Simulation summary

hexagonal Ru (ruthenium) (space group P6₃/mmc), substitutional-interstitial Al-B pair (Al on the Ru site), 96-site cell, d_pair = 3.31 Å, 3 host neighbors in common, CN(B–Ru) = 6; r2SCAN meta-GGA; shortest boron-ruthenium distance: 2.01 Å